SG4 gives KVSe2 (space group P63/mmc) a bulk elastic modulus of 61 GPa.
SevenNet-0 (machine-learned potential) gives Ba6Pt5O15 (space group R32) a bulk elastic modulus of 80 GPa.